r2SCAN+rVV10 run on GaLi4F7 (space group F-43m) finished: shear modulus = 17 GPa, Young's modulus = 48 GPa
r2SCAN run on Fe5Ge (space group P-3m1) finished: shear modulus = 47 GPa, Young's modulus = 129 GPa
r2SCAN+rVV10 run on Ge3AsP2 (space group C2/m) finished: shear modulus = 26 GPa, Young's modulus = 62 GPa
r2SCAN run on TiZr2O6 (space group P21/c) finished: shear modulus = 61 GPa, Young's modulus = 160 GPa